Relaxed structures from a DFT study of La on Hf's site next to Y on Hf's site in HfSiO4 (I41/amd)

They can include metastable forms and reference structures, such as a clean host or a free molecule. Learned potentials proposed many of the starting structures, and made any amorphous part.

A periodic cell (Hf28LaO120Si30Y, charge -1, net moment 1 μB), relaxed in DD-r2SCAN (26.9% exact exchange):
180
Lattice="9.8282 3.2761 8.9057 3.2761 -9.8282 -8.9057 -3.2761 9.8282 -8.9057" pbc="T T T"
O 0.003 1.185 -15.912
O 1.184 -3.286 -14.434
O 1.201 -0.014 -13.777
Hf 3.27 -0.006 -13.366
Si 0.017 3.262 -13.355
O 3.235 -2.066 -13.016
O 3.294 2.075 -12.935
O 0.03 2.06 -12.281
O 0.028 4.478 -12.298
Si 3.21 -3.284 -11.961
Si 3.3 3.285 -11.868
O 2.067 0.032 -11.466
O 4.473 0.045 -11.48
O -2.072 6.538 -11.446
O 1.93 -3.28 -10.999
O 4.455 -3.285 -10.986
O 2.093 3.309 -10.808
O 4.508 3.32 -10.809
Si 3.286 -6.674 -10.403
Si 3.278 0.115 -10.401
Hf 0.056 3.267 -10.395
Hf 6.561 3.294 -10.393
O 6.534 -1.114 -10.009
O 0.02 1.206 -9.965
O 0.001 5.333 -9.974
O 6.542 1.271 -9.95
O 3.28 -7.898 -9.368
O 3.285 1.339 -9.366
O 3.301 -5.551 -9.279
O 3.285 -1.008 -9.277
O 3.291 5.373 -9.308
La 3.251 -3.28 -8.931
Si 0.004 -0.006 -8.906
Si 6.543 0.043 -8.909
Hf 3.3 3.322 -8.892
Si -0.007 6.541 -8.912
O 1.232 3.277 -8.489
O 5.354 3.314 -8.481
O 7.764 3.286 -8.484
O 5.599 -3.262 -8.414
O 1.205 6.549 -7.858
O 5.361 -6.578 -7.812
O 1.203 0.003 -7.829
O 5.354 0.031 -7.812
O 7.754 -0.005 -7.841
O -1.216 6.541 -7.847
Hf 3.291 -6.584 -7.406
Hf 3.279 0.027 -7.407
Si 0.026 3.262 -7.427
Si 6.56 3.294 -7.42
Hf 3.28 6.573 -7.427
Si 6.716 -3.271 -7.257
O 9.813 2.047 -6.994
O 3.286 2.087 -7.014
O 3.286 4.5 -6.992
O 3.32 -4.557 -6.834
O 3.318 -1.999 -6.833
O 0.002 2.059 -6.358
O 6.571 2.085 -6.355
O 0.009 4.474 -6.38
O 6.552 4.495 -6.351
O -0.014 8.612 -6.372
O 6.591 -4.495 -6.267
O 6.599 -2.05 -6.259
Hf -0.009 6.545 -5.966
Hf 6.559 -6.575 -5.92
Si 3.296 -3.278 -5.869
Hf 6.543 0.033 -5.924
Si 3.286 3.282 -5.936
Si 9.822 3.263 -5.935
Hf 6.563 6.558 -5.946
O 2.062 6.552 -5.564
O 4.496 6.563 -5.58
O 4.507 -6.606 -5.501
O 2.06 0.037 -5.508
O 8.603 -0.005 -5.539
O 4.491 0.055 -5.493
O 8.629 6.509 -5.504
O 8.63 -3.29 -4.871
O 4.498 3.242 -4.881
O 2.069 3.256 -4.886
O 8.616 3.288 -4.87
O 2.049 9.853 -4.874
O 2.066 -3.281 -4.826
O 4.504 -3.275 -4.799
Si 9.802 -0.002 -4.463
Hf 0.011 3.264 -4.465
Hf 6.552 3.289 -4.453
Si 3.285 6.555 -4.515
Hf 6.557 -3.269 -4.377
Si 3.27 0.009 -4.446
O -0.039 5.327 -4.114
O 6.561 -5.339 -4.018
O 6.536 -1.193 -4.006
O -0.018 1.188 -4.036
O 6.556 1.223 -4.034
O 6.574 5.348 -4.044
O 6.589 7.756 -4.045
O 3.324 5.293 -3.53
O 3.319 7.815 -3.528
O 9.843 -5.336 -3.393
O 3.274 -1.211 -3.392
O 9.754 -1.219 -3.412
O 3.26 1.206 -3.368
O 9.757 1.217 -3.414
Hf 3.27 -3.283 -2.954
Hf 9.844 -3.271 -2.973
Si 6.526 0.022 -2.961
Hf 3.276 3.276 -2.97
Hf 9.828 3.272 -2.971
Si 6.632 6.552 -2.977
Hf 3.266 9.832 -2.975
O 11.903 -3.308 -2.562
O 1.204 3.217 -2.581
O 5.349 3.274 -2.558
O 5.344 9.823 -2.564
O 5.349 -3.269 -2.516
O 7.766 -3.268 -2.536
O 7.761 3.292 -2.55
O 1.201 -0.056 -1.915
O 5.314 0.018 -1.905
O 7.722 0.022 -1.89
O 5.486 6.55 -1.87
O 7.853 6.547 -1.926
Y 3.317 6.554 -1.605
Si 6.561 -3.254 -1.465
Hf 3.25 -0.014 -1.49
Hf 9.773 0.003 -1.501
Si 6.551 3.282 -1.488
Si 6.542 9.805 -1.488
O 9.855 -4.472 -1.071
O 3.263 -2.082 -1.072
O 9.824 -2.067 -1.086
O 9.812 2.074 -1.082
O 3.267 4.393 -1.1
O 3.266 2.008 -1.038
O 6.546 -2.045 -0.411
O 6.531 2.079 -0.419
O 6.572 4.483 -0.415
O 6.563 8.603 -0.417
O 6.532 11.002 -0.413
Si 9.843 -3.264 -0.006
Hf 6.492 0.017 0
Si 3.275 3.236 0.001
Hf 6.635 6.544 -0.029
Hf 6.542 13.051 0.002
O 2.044 -0.032 0.418
O 4.45 -0.012 0.414
O 10.837 -0.003 0.368
O 8.654 6.534 0.406
O 8.486 0.008 0.456
O 4.576 6.551 0.544
O 8.627 -3.26 1.045
O 11.04 -3.275 1.076
O 4.485 3.28 1.073
O 8.619 3.264 1.062
Si 3.25 -0.01 1.48
Si 9.71 0.002 1.49
Hf 6.551 3.274 1.483
Hf 6.539 9.813 1.486
O 6.51 -1.198 1.911
O 6.498 1.222 1.901
O 6.58 5.34 1.902
O 6.572 7.749 1.9
O 9.788 -1.203 2.558
O 3.264 1.195 2.551
O 9.8 1.207 2.554
Si 6.53 0.015 2.969
Hf 9.829 3.267 2.969
Si 6.568 6.545 2.972
O 5.348 3.285 3.388
O 7.76 3.271 3.38
O 7.754 0.046 4.014
O 7.771 6.552 4.037
Hf 9.82 -0.005 4.45
Si 6.557 3.279 4.452
O 9.832 2.054 4.855
O 6.548 2.076 5.52
Si 9.821 3.251 5.93
O 8.613 3.23 6.99

A periodic cell (Hf28LaO120Si30Y, net moment 2 μB), relaxed in HSEsol:
180
Lattice="9.8199 3.2733 8.8908 3.2733 -9.8199 -8.8908 -3.2733 9.8199 -8.8908" pbc="T T T"
O 0.023 1.276 -15.738
Si 0.009 0.032 -14.735
O 1.229 -3.323 -14.347
O 1.217 0.027 -13.666
Hf 3.275 0.007 -13.268
Si -0.016 3.296 -13.329
O 3.284 -2.061 -12.907
O 3.265 2.078 -12.898
O -0.043 2.086 -12.25
O -0.012 4.491 -12.243
Si 3.293 -3.269 -11.85
Si 3.262 3.293 -11.85
O -2.045 6.6 -11.54
O 2.07 0.014 -11.407
O 4.493 0.003 -11.427
O 2.089 -3.251 -10.783
O 4.498 -3.237 -10.783
O 2.047 3.289 -10.786
O 4.453 3.29 -10.768
Si 3.272 -6.464 -10.383
Si 3.286 0.018 -10.354
Hf 0.019 3.276 -10.372
Hf 6.498 3.271 -10.383
O -0.026 1.207 -9.966
O 6.572 1.202 -9.97
O -0.026 5.286 -9.93
O 3.275 -7.603 -9.264
O 3.281 -5.241 -9.338
O 3.29 -1.186 -9.289
O 3.275 1.227 -9.294
O 3.256 5.34 -9.304
Hf 3.3 -3.241 -8.884
Si 6.588 0.004 -8.885
Hf 3.231 3.283 -8.883
Si -0.018 6.513 -8.882
O 1.239 -3.276 -8.485
O 5.355 -3.237 -8.48
O 1.177 3.268 -8.489
O 7.585 3.265 -8.521
O 5.231 3.276 -8.444
O 5.348 -6.524 -7.793
O 1.205 0.011 -7.84
O 5.363 0.014 -7.838
O 7.781 -0.037 -7.783
O -1.212 6.523 -7.777
O 1.198 6.553 -7.811
Hf 3.277 -6.526 -7.407
Si 6.552 -3.256 -7.405
Hf 3.281 0.015 -7.421
Si -0.03 3.266 -7.419
Si 6.45 3.271 -7.398
Hf 3.271 6.535 -7.415
O 3.302 -4.467 -7.021
O 3.298 -2.052 -6.998
O 3.239 2.074 -6.993
O 3.228 4.489 -7.002
O 9.852 2.008 -6.801
O -0.013 2.064 -6.354
O 6.571 -4.468 -6.341
O 6.542 -2.057 -6.33
O 6.526 2.064 -6.325
O -0.018 4.475 -6.348
O 6.526 4.476 -6.326
O 0.003 8.601 -6.252
Hf 6.533 -6.522 -5.916
Si 3.297 -3.271 -5.94
Hf 6.54 -0.001 -5.924
Si 3.255 3.284 -5.926
Hf 0.02 6.527 -5.907
Hf 6.549 6.536 -5.941
O 2.058 -0.005 -5.566
O 4.49 0.018 -5.579
O 4.482 -6.504 -5.485
O 8.62 -0.038 -5.455
O 4.485 6.532 -5.52
O 2.073 6.56 -5.52
O 8.597 6.599 -5.506
O 2.074 -3.3 -4.899
O 4.504 -3.309 -4.871
O 8.613 -3.227 -4.872
O 2.046 3.299 -4.864
O 4.478 3.318 -4.874
O 2.067 9.797 -4.858
O 8.604 3.283 -4.799
Si 3.278 0.007 -4.509
Hf -0.003 3.271 -4.457
Hf 6.554 -3.265 -4.448
Si 9.837 -0.009 -4.392
Hf 6.535 3.264 -4.441
Si 3.278 6.546 -4.447
O -0.041 1.213 -4.106
O 6.559 -5.326 -4.036
O 6.557 -1.207 -4.039
O 6.569 1.202 -4.035
O 0.024 5.344 -4.033
O 6.571 5.334 -4.036
O 6.498 7.76 -4.038
O 3.335 -1.255 -3.522
O 3.302 1.264 -3.514
O 9.76 -5.329 -3.407
O 9.851 1.214 -3.353
O 3.255 5.344 -3.375
O 3.291 7.759 -3.379
O 9.852 -1.216 -3.335
Hf 3.301 -3.257 -2.981
Hf 9.825 -3.281 -2.966
Si 6.616 -0.006 -2.964
Hf 3.258 3.276 -2.969
Si 6.478 6.546 -2.991
Hf 3.284 9.823 -2.969
Hf 9.815 3.277 -2.936
O 5.354 -3.282 -2.561
O 7.763 -3.267 -2.558
O 11.884 -3.254 -2.57
O 1.196 3.303 -2.576
O 5.337 3.265 -2.564
O 5.354 9.797 -2.594
O 7.749 3.251 -2.537
O 1.175 -0.062 -2.078
O 7.843 -0.008 -1.915
O 5.309 6.448 -1.9
O 7.714 6.583 -1.905
O 5.471 -0.013 -1.846
Y 3.306 0.004 -1.593
Si 6.596 9.704 -1.594
Si 6.556 -3.278 -1.487
Hf 9.876 -0.009 -1.472
Si 6.534 3.221 -1.488
Hf 3.262 6.558 -1.486
O 9.809 -4.483 -1.088
O 3.263 -2.153 -1.102
O 9.838 -2.074 -1.061
O 9.821 2.062 -1.065
O 3.266 2.156 -1.108
O 3.335 8.62 -1.073
O 3.263 4.542 -1.045
O 6.809 8.298 -0.783
O 6.575 -2.078 -0.408
O 6.553 2.034 -0.402
O 6.541 4.425 -0.407
O 6.521 10.634 -0.312
Si 9.824 -3.288 -0.002
Hf 6.638 -0.025 -0.029
Si 3.265 3.312 -0.002
Si 9.81 3.273 -0.003
Hf 6.517 6.405 0.024
La 6.548 13.038 -0.03
O 2.303 -0.002 0.45
O 8.651 -0.019 0.394
O 8.585 6.493 0.401
O 4.493 6.571 0.42
O 4.606 -0.007 0.595
O 8.612 -3.296 1.068
O 11.022 -3.277 1.081
O 4.479 3.271 1.069
O 8.599 3.269 1.065
Si 9.853 -0.015 1.467
Hf 6.532 3.235 1.497
Si 3.378 0.001 1.625
Hf 6.564 9.842 1.638
O 6.545 7.749 1.826
O 6.577 -1.223 1.888
O 6.563 1.185 1.888
O 6.526 5.322 1.906
O 9.822 -1.218 2.538
O 9.831 1.201 2.511
O 3.295 1.222 2.64
Hf 9.812 3.276 2.926
Si 6.542 6.563 2.948
Si 6.551 -0.02 2.965
O 5.322 3.256 3.355
O 7.728 3.259 3.36
O 7.758 0 4.027
O 7.749 6.569 4.013
Hf 9.834 0.01 4.382
Si 6.521 3.266 4.437
O 9.762 2.057 4.752
O 6.475 2.052 5.497
Si 9.75 3.259 5.829
O 8.485 3.246 6.816

A periodic cell (Hf28LaO120Si30Y, charge -1, net moment 1 μB), relaxed in HSEsol:
180
Lattice="9.8199 3.2733 8.8908 3.2733 -9.8199 -8.8908 -3.2733 9.8199 -8.8908" pbc="T T T"
O 0.003 1.185 -15.893
O 1.186 -3.283 -14.417
O 1.202 -0.013 -13.747
Hf 3.268 -0.003 -13.345
Si 0.015 3.259 -13.333
O 3.232 -2.062 -13
O 3.292 2.073 -12.921
O 0.03 2.057 -12.253
O 0.027 4.474 -12.27
Si 3.207 -3.28 -11.943
Hf 0 -0.004 -11.857
Si 3.299 3.283 -11.85
O 2.065 0.033 -11.455
O 4.47 0.042 -11.466
O -2.069 6.533 -11.432
O 1.934 -3.276 -10.968
O 4.456 -3.281 -10.965
O 2.091 3.308 -10.785
O 4.506 3.319 -10.785
Si 3.281 -6.665 -10.385
Si 3.274 0.113 -10.383
Hf 0.057 3.264 -10.379
Hf 6.556 3.291 -10.376
O 6.538 -1.114 -9.999
O 0.02 1.205 -9.956
O 0.001 5.327 -9.964
O 6.536 1.271 -9.941
O 3.277 -7.888 -9.344
O 3.29 -5.54 -9.258
O 3.275 -1.012 -9.255
O 3.283 1.337 -9.342
O 3.288 5.367 -9.288
La 3.271 -3.276 -8.908
Si 0.004 -0.006 -8.891
Si 6.537 0.043 -8.895
Hf 3.299 3.32 -8.878
Si -0.006 6.536 -8.897
O 1.235 3.275 -8.481
O 5.349 3.312 -8.473
O 7.759 3.283 -8.476
O 5.576 -3.266 -8.436
O 5.353 -6.572 -7.796
O 1.203 0.006 -7.808
O 5.347 0.032 -7.795
O 7.747 -0.004 -7.82
O -1.216 6.536 -7.828
O 1.205 6.544 -7.838
Hf 3.285 -6.577 -7.394
Hf 3.276 0.028 -7.395
Si 0.031 3.26 -7.413
Si 6.555 3.29 -7.407
Hf 3.277 6.566 -7.415
Si 6.666 -3.269 -7.271
O 9.805 2.044 -6.987
O 3.283 2.086 -7.009
O 3.283 4.499 -6.986
O 3.303 -4.558 -6.823
O 3.302 -1.991 -6.822
O 0.01 4.471 -6.362
O -0.012 8.605 -6.355
O 6.568 -4.49 -6.259
O 6.572 -2.05 -6.254
O 0.002 2.056 -6.34
O 6.566 2.081 -6.338
O 6.545 4.49 -6.332
Hf -0.008 6.54 -5.958
Hf 6.551 -6.564 -5.914
Si 3.286 -3.275 -5.859
Hf 6.537 0.028 -5.917
Si 3.282 3.28 -5.925
Si 9.814 3.261 -5.925
Hf 6.555 6.55 -5.934
O 2.059 6.548 -5.56
O 4.491 6.558 -5.573
O 4.502 -6.602 -5.499
O 2.056 0.042 -5.504
O 8.596 -0.009 -5.536
O 4.487 0.057 -5.492
O 8.616 6.499 -5.498
O 8.618 -3.286 -4.861
O 4.495 3.239 -4.865
O 2.065 3.253 -4.871
O 8.608 3.285 -4.854
O 2.048 9.845 -4.861
O 2.059 -3.279 -4.808
O 4.496 -3.273 -4.787
Si 9.795 -0.003 -4.455
Hf 0.01 3.261 -4.457
Si 3.28 6.55 -4.503
Hf 6.548 -3.266 -4.383
Si 3.267 0.01 -4.439
Hf 6.546 3.284 -4.446
O -0.041 5.323 -4.112
O 6.556 -5.333 -4.022
O 6.532 -1.194 -4.01
O -0.019 1.19 -4.035
O 6.552 1.221 -4.035
O 6.562 5.341 -4.04
O 6.578 7.75 -4.041
O 3.317 5.287 -3.514
O 3.313 7.81 -3.512
O 9.834 -5.33 -3.382
O 3.271 -1.211 -3.381
O 9.751 -1.219 -3.397
O 3.258 1.205 -3.355
O 9.753 1.216 -3.4
Hf 9.833 -3.269 -2.967
Si 6.523 0.02 -2.958
Hf 3.274 3.274 -2.965
Si 6.62 6.545 -2.969
Hf 3.264 9.824 -2.97
Hf 3.268 -3.28 -2.95
O 11.891 -3.304 -2.565
O 1.203 3.219 -2.58
O 5.345 3.266 -2.561
O 7.756 3.288 -2.552
O 5.34 9.817 -2.566
O 5.343 -3.266 -2.522
O 7.76 -3.266 -2.542
O 1.201 -0.055 -1.904
O 5.311 0.015 -1.896
O 7.719 0.02 -1.882
O 5.474 6.544 -1.853
O 7.845 6.54 -1.916
Y 3.309 6.549 -1.588
Si 6.556 -3.251 -1.466
Hf 3.249 -0.015 -1.489
Hf 9.768 0.002 -1.496
Si 6.546 3.277 -1.486
Si 6.537 9.797 -1.485
O 9.845 -4.469 -1.076
O 3.262 -2.079 -1.077
O 9.815 -2.064 -1.089
O 9.806 2.071 -1.085
O 3.276 4.391 -1.106
O 3.262 2.005 -1.044
O 6.542 -2.043 -0.406
O 6.527 2.074 -0.412
O 6.567 4.478 -0.407
O 6.559 8.595 -0.408
O 6.525 10.994 -0.404
Si 9.834 -3.261 -0.005
Hf 6.491 0.015 -0.001
Si 3.272 3.234 0
Hf 6.638 6.537 -0.027
Hf 6.538 13.041 0.003
O 2.043 -0.032 0.411
O 4.45 -0.011 0.406
O 8.492 0.007 0.444
O 10.844 -0.004 0.363
O 8.652 6.528 0.398
O 4.607 6.548 0.58
O 8.618 -3.257 1.052
O 11.029 -3.276 1.083
O 4.481 3.277 1.078
O 8.611 3.26 1.067
Si 3.249 -0.008 1.477
Si 9.712 0 1.489
Hf 6.545 3.269 1.48
Hf 6.533 9.806 1.482
O 6.509 -1.198 1.899
O 6.499 1.22 1.89
O 6.581 5.333 1.891
O 6.573 7.744 1.889
O 9.783 -1.204 2.562
O 3.262 1.197 2.553
O 9.796 1.206 2.556
Si 6.527 0.013 2.964
Hf 9.821 3.265 2.964
Si 6.559 6.539 2.966
O 5.343 3.284 3.374
O 7.754 3.268 3.367
O 7.75 0.045 4.015
O 7.762 6.547 4.036
Hf 9.812 -0.004 4.445
Si 6.551 3.276 4.444
O 9.824 2.053 4.841
O 6.542 2.074 5.517
Si 9.813 3.25 5.921
O 8.605 3.228 6.986
